Computed values

Q: What does rev-vdW-DF2 give for the reaction CHCCHCCHO* → CHCCHCCH* + O* on Rh(100) (remark: this method missed its lab check)?
A: The activation barrier relative to the adsorbed reactant is 1.11 eV.

Task: estimate the optB88-vdW on rev-vdW-DF2 geometries result for an ordered monolayer of the amine C18H39N (R-NH2 → RNH2*, R = octadecyl) on bare (10-10) surface of AlN (remark: not checked against measurements; a small difference, which magnifies errors; at one density or more, protons moved, so the layer isn't quite the equation's product).
Answer: reaction energy ΔE_r per molecule inserted into the monolayer (from 2.59 to 3.24 molecules/nm², negative if downhill) -4.5 eV and reaction energy ΔE_r per molecule inserted into the monolayer (from 3.24 to 4.32 molecules/nm², negative if downhill) -4.6 eV

Q: What does DFT-LDA give for a perovskite cell of 8 CaTiO3 units with co-substitution of 2 Ca by Bi and 2 Ti by Sc (one quasi-random cell, stress-free, space group P1, pseudocubic axes a ≤ b ≤ c) (remark: the same calculation in PBEsol on the r2SCAN+rVV10 structure missed its lab check)?
A: The a-axis high-frequency permittivity ε_∞ is 6.08, the relative permittivity at optical frequencies for E ∥ b is 6.19 and the cc component of the high-frequency dielectric tensor ε_∞ is 6.08.

Task: estimate the optB86b-vdW on r2SCAN geometries result for the ruthenium interstitial (Ru_i) in Ta2C (space group P-3m1, no. 164) (remark: not checked against measurements).
Answer: E_sol(Ru) vs. bulk Ru 5.66 eV

Q: What does rev-vdW-DF2 give for CH3 on Si-terminated C54 TiSi2(111) with 10.3 preadsorbed Cl atoms per nm² (1.36 nm² cell) (remark: this method missed its lab check on clean surfaces; the surface itself rearranges; the layer rearranges into a lower form than its reference; an adsorbed state may be short-lived; the layer has a lower arrangement that the search missed; may include a further rebuilding of the surface)?
A: The adsorption energy, with more negative values meaning stronger binding is -1.86 eV.

Q: What does RPBE//rev-vdW-DF2 give for cod adsorbed on Ir(100) (cod: 1,5-cyclooctadiene) (remark: the same calculation in rev-vdW-DF2 missed its lab check on binding energies)?
A: The harmonic free energy of adsorption at 10 Pa and 200 °C is 0.59 eV, the harmonic free energy of adsorption at 10 Pa and 300 °C is 0.89 eV and the harmonic free energy of adsorption at 10 Pa and 400 °C is 1.19 eV.

Q: What does RPBE ΔSCF on r2SCAN+rVV10 geometries give for a C atom (bonded to 3 F and C; C-F 1.34 Å, C-C 1.53 Å) of intact adsorbed hexafluoroacetylacetone (enol) on clean Pt(111) surface (coverage 0.94 per nm²) (remark: its lab check passed, but had no case like this)?
A: The E_B(C 1s) (E_F = 0, calibrated to one experimental line) is 291.15 eV.

Task: estimate the r2SCAN ΔSCF result for sulfur replacing arsenic paired with beryllium replacing gallium (SAs–BeGa) in CuAu-type In0.5Ga0.5As (In and Ga in alternate (001) planes (the real alloy is mostly random), charge 0, atom: In with 3 As at 2.61 to 2.63 Å and 1 S at 2.64 Å, 2.6 Å from the defect) (remark: such values missed their lab check, which had only other elements; one k-point can split like atoms by about 0.3 eV).
Answer: binding-energy shift of the In 3d photoemission peak from its position in the defect-free material 0.37 eV, In 3d BE shift due to initial-state effects, relative to the perfect lattice 0.30 eV and core-hole screening component of the indium 3d XPS chemical shift vs. the defect-free crystal 0.07 eV